[r²SCAN+U+rVV10 shifted to the HSE06 gap] CsRbFeCl₄ [P1̄]: static refractive index n(0) = 1.66, high-frequency dielectric constant ε_∞ = 2.75, refractive index at 589 nm = 1.68, long-wavelength Δn = 0.013, birefringence Δn at 589 nm = 0.014, Abbe's number = 40
[r2SCAN] Ra₂Pb₃O₈ [C2/m]: m_h* (∥ b) = 1.5 mₑ, hole effective mass along [001] = 3.5 mₑ, m_h* (⊥ bc plane) = 16 mₑ